First-principles data

GdLaNi4 in F-43m | DFT (PBEsol) | magnetic moment 1.18 μB/atom
LiMn₂N₂F₂ in Cm | DFT (PBE) (remark: not the ground state) | magnetic moment 1.00 μB/atom
CuIn2GeO6 in P-6m2 | rSCAN | magnetic moment 0.12 μB/atom
Pb2RuNbO6 in P4/mmm, -2% biaxial strain in the (001) plane | DFT (PBE) | magnetic moment 0.11 μB/atom
half-Heusler DyPtBi | DFT (PBE) | magnetic moment 1.61 μB/atom
Co2NiAl in Fm-3m, at 6 GPa | DFT (PBEsol) | magnetic moment 0.57 μB/atom
Fe₂PCl in P4mm, under uniaxial strain of +2% in the [110] direction | r²SCAN+rVV10 | magnetic moment 1.33 μB/atom
Fe₂CoPd₃Ni₂ in Pmmm | DFT (PBEsol) | magnetic moment 1.25 μB/atom
CaTi3O6 in P4/mmm, on the lattice of BaTi3O6 | vdW-DF-cx | magnetic moment 0.19 μB/atom
TlCrMn2O6 in P21/c | PBE+U | magnetic moment 1.10 μB/atom
MnCoNi₆ in C2/m, (001) plane strained biaxially by +1% | DFT (PBEsol) | magnetic moment 1.09 μB/atom
FeNi₄S₈ in R3̄m | DFT (r2SCAN) | magnetic moment 0.44 μB/atom
VNbO₄ in Cmmm, (100)-plane biaxial strain: +1%, cell clamped out of plane | DFT (PBE) | magnetic moment 0.32 μB/atom
ordered ReSe₁.₅Te₀.₅ in P3m1 | PBE+D3(BJ) | magnetic moment 0.01 μB/atom
Fe₆CoPdNi₂ in P4mm | rSCAN | magnetic moment 2.05 μB/atom
NaNiNO₄ in Pnma | DFT (r2SCAN) | magnetic moment 0.29 μB/atom
Fe₇Ni in Im3̄m, (111) plane strained biaxially by +0.8% | DFT (PBE) | magnetic moment 2.29 μB/atom
WCrO₆ in P4/mmm | SCAN | magnetic moment 0.00 μB/atom
Gd3Ru6B2Sn2 in P-62m | PBE+U | magnetic moment 1.60 μB/atom
NiBr₂ in R3̄m, under an applied pressure of 3 GPa | DFT-LDA | magnetic moment 0.66 μB/atom
VMoO₅ in Amm2 | DFT (PBE) | magnetic moment 0.09 μB/atom
Bi2RuFeO6 in R3 | DFT (PBEsol) | magnetic moment 0.39 μB/atom
FeNi₂ZnAl₂ in Pm | DFT (PBE) | magnetic moment 0.06 μB/atom
Sr₂ZrVO₆ in P4/mmm, (001) plane strained biaxially by +4.5% | DFT (PBE) | magnetic moment 0.10 μB/atom